DFT results

Compound	Symmetry	Theory	Result
ZnBeGe$_2$N$_4$	Pc	the study of doping limits (r2SCAN, against HSE06's band edges)	E$_{pin}$(p-type) − E$_{VBM}$ 1.31 eV; n-type Fermi-level limit below E$_C$ 0.88 eV; larger of the n-type and p-type doping limits 1.31 eV
La$_3$YO$_6$	Ia$\bar{3}$	the study of doping limits (r2SCAN, against HSE06's band edges)	E$_{pin}$(p-type) − E$_{VBM}$ 0.64 eV; n-type Fermi-level limit below E$_C$ -0.21 eV
ZnGeO$_3$ ilmenite	-	the study of doping limits (r2SCAN, against HSE06's band edges)	E$_{pin}$(p-type) − E$_{VBM}$ 1.81 eV
Sc$_3$InS$_6$	C2/c	the study of doping limits (r2SCAN, against HSE06's band edges)	E$_{pin}$(p-type) − E$_{VBM}$ 0.85 eV; n-type Fermi-level limit below E$_C$ 0.038 eV
rutile SnO$_2$	P4$_2$/mnm	the study of doping limits (r2SCAN, against HSE06's band edges)	E$_{pin}$(p-type) − E$_{VBM}$ 0.58 eV; n-type Fermi-level limit below E$_C$ -2.52 eV
Ba2PrGaS5	Ima2	the study of doping limits (r2SCAN, against HSE06's band edges)	E$_{pin}$(p-type) − E$_{VBM}$ 0.86 eV; n-type Fermi-level limit below E$_C$ 1.03 eV
Li$_2$Sn(OH)$_6$	P2$_1$/c	the study of doping limits (r2SCAN, against HSE06's band edges)	E$_{pin}$(p-type) − E$_{VBM}$ 2.26 eV
Mg2TeO5	Cmcm	the study of doping limits (r2SCAN, against HSE06's band edges)	E$_{pin}$(p-type) − E$_{VBM}$ 1.47 eV; n-type Fermi-level limit below E$_C$ 0.28 eV